P substituting for the Si of a Si dangling bond back-bonded to two N and one O, near the Si2N2O/Si(001) interface, 3.4 Å deep in a-Si2N2O, measured from interface 2 by HSE06 (remark: one site in one model; this method missed its lab check) → isotropic part of the P-31 hyperfine tensor on the atom with the most spin, charge state -1 229.8 MHz